Q: What does rev-vdW-DF2 give for the Al(C2H5)Br2 adsorbate on the Al/Sc-terminated Al3Sc(111) facet (remark: some starts fell apart, so it may be short-lived)?
A: The nearest-neighbour distance from adsorbate Al to surface Al is 2.62 Å, the closest Al(ads)–Sc(surf) contact is 3.19 Å, the closest Br(ads)–Sc(surf) contact is 2.81 Å, the length of the longest Al-Br bond within the adsorbed species is 2.59 Å, the aluminum–carbon bond length in the adsorbate is 1.98 Å and the internal C-C bond length of the adsorbate is 1.53 Å.

Task: estimate the r2SCAN+rVV10 result for t-ZrO2:Sc (P42/nmc) with 6.25% Sc on the cation sublattice and 1.56% charge-compensating V_O on the O sublattice (-3% biaxial strain relative to the polar phase's (001) plane, lowest-energy orientation for this phase, one Zr30Sc2O63 SQS cell) (remark: not checked against measurements).
Answer: pseudocubic lattice parameter, shortest axis 4.908 Å, intermediate pseudo-cubic cell parameter 5.102 Å and longest cell edge in the pseudocubic setting 5.219 Å